A Pb-for-Al substitution (Pb_{Al}) in Al2 Ga2 Rh3 (R-3m, #166) (site fraction 1/8) was studied in r2SCAN+SOC, where its density of states within about 0.4 eV of the Fermi level equals 0.392 states/eV per atom.